Formula	Symmetry	System	Theory	Remark	Maximum zone-center phonon frequency (no LO-TO splitting) [cm-1]
CoNiAgIr	Pmm2	-1% uniaxial strain along [010]	PBEsol	without LO-TO splitting	266